Computed values

With optB86b-vdW, we obtain for TaMoSi [Pnma] a N(E) within ~0.4 eV of E<sub>F</sub> of 0.666 states/eV per atom.